DFT results

When the reaction BuNH2 → C4H10N* + H* (by C-H scission, with the H going to the surface's N; BuNH2 = butylamine) on bare TiN(100) (1.16 nm² cell) is calculated with r2SCAN+rVV10, the d_H-N (new bond, product state) is 1.04 Å.